Computed values

According to r²SCAN, orthorhombic Ba2CuSn3 (Fmmm) has an electric field gradient Vzz at Cu of 3.60 ×10²¹ V/m², an asymmetry parameter of the electric field gradient at Cu of 0.05, a Cu NQCC (absolute value) of 19.1 MHz and a highest-frequency Cu NQR line of 9.57 MHz.
At the r²SCAN level, Y6ZnSe2S3 (C2/m) shows an electric field gradient Vzz at Zn of 0.47 ×10²¹ V/m², an asymmetry parameter of the electric field gradient at Zn of 0.95, a Zn NQCC (absolute value) of 1.39 MHz, a highest-frequency Zn NQR line of 0.370 MHz, an electric field gradient Vzz at Se of 2.01 ×10²¹ V/m² and an asymmetry parameter of the electric field gradient at Se of 0.08.